| Formula | Symmetry | Case | Functional | Remark | Result |
|---|---|---|---|---|---|
| MgCd2Te3 | Cc | (010) surface, 20.6 Å film | HSE06 hybrid DFT | - | calculated minimum direct band gap 2.290 eV |
| trigonal Cl6InNiRb | P312 | (11-20) surface, 9.5 Å slab | SOGGA | doubtful: it includes the strain energy of another functional's geometry | surface energy per unit area 0.23 J m⁻² |
| triclinic ordered Hf0.5ZrTi0.5MoO6 | P1 | - | SCAN+rVV10 | doubtful: it includes the strain energy of another functional's geometry | formation energy referenced to the Cm phases of ZrTiMoO6 and HfZrMoO6 -1.193 meV per atom |
| trigonal Ag3Au2Mg4 | P-3m1 | V_Au×, relative to the pure elements, supercell of 36 atoms | HSE06 hybrid DFT | doubtful: it includes the strain energy of another functional's geometry | energy of formation 1.59 eV |
| trigonal Br2Sn | P-3m1 | ultrathin sheet, 1L | MS2 | - | VBM depth below vacuum 6.57 eV |
| trigonal Ag2Mn2Se6Ti | P-31m | - | DFT (PBEsol) | - | electronic density of states near the Fermi level (within about 0.4 eV) 0.585 states/eV per atom; spin polarization near the Fermi level 30.17 %; maximum spin magnetic moment on a single atom 3.504 μ_B |
| orthorhombic HfOZr2 | Pnna | Zr_i×, relative to the pure elements, supercell of 32 atoms | DFT (PBEsol) | - | energy of formation 4.09 eV |
| Ca2MgAsSb | Cmc21 | (100) surface, 8.8 Å film | HSE06 hybrid DFT | - | calculated energy band gap 1.20 eV |
| Hf5Zn | P4/mmm | (110) surface, 6.7 Å film | r2SCAN meta-GGA | - | surface energy per unit area 1.80 J m⁻² |
| Ba2Ag4Sn2SeS5Te2 | P1 | - | DFT (PBEsol) | - | enthalpy of formation -0.69 eV/atom |
| orthorhombic AgAl3Au4Ca2 | C222 | - | HSE06 hybrid DFT | - | electronic density of states near the Fermi level (within about 0.4 eV) 0.344 states/eV per atom |
| cubic RhRuSnZn | F-43m | (110) surface, 4.4 Å slab | HISS+SOC | - | calculated energy band gap 0.00 eV |
| tetragonal GaLiS2 | I-42d | - | WC | doubtful: it includes the strain energy of another functional's geometry | enthalpy of formation -1.09 eV/atom |
| Mg3Ir2PdIn3 | - | (10-10) film, about 13 Å thick (on the ordered crystal's own axes), with Ga for the outermost In | DFT-LDA | - | WF 3.95 eV |
| cubic AlCo2Zr | Pm-3m | - | DFT (PBEsol) | - | bulk modulus B 157 GPa |
| orthorhombic CoMoP | Pnma | V_Mo×, simulation box of 24 atoms | r2SCAN meta-GGA | - | avg. 1NN radial relaxation around the defect (+ outward, − inward) -0.018 Å; largest displacement of a host atom 0.158 Å |